{"compound": "LuTe (lutetium monotelluride)", "space_group": "#187", "method": "DFT (PBEsol)", "elastic Debye temperature θD [K]": 236.1}